Calculated properties

crystal; symmetry; case; functional; result
RbGeH3; P21/m; -; PET-OMat-S+D3(BJ) (machine-learned potential); cell volume per atom 18.2 A^3/atom
La3PdZn; C2/m; (110) surface, 10.4 Å film; SG4; calculated energy gap 0.00 eV
SrPd2GaSn; P4/nmm, No. 129; (100) surface, t_film = 9.2 Å; LDA; electronic density of states near the Fermi level (within about 0.2 eV) 0.624 states/eV per atom
ZrNb2Al; P4/mmm; neutral Nb interstitial, 32-atom cell, from the pure elements; PBEsol; formation energy E_f 2.18 eV